Simulation summary

Within r²SCAN+rVV10 with HSE06 band edges, zinc-site tungsten (W_Zn) in cubic ZnTe (space group F-43m) (under the most favourable growth conditions for the dopant, Δμ_W = 0 eV and Δμ_Zn = -0.9 eV relative to the elemental phases) (remark: not checked against measurements) is found to have a formation energy with Fermi level in mid gap of 3.79 eV.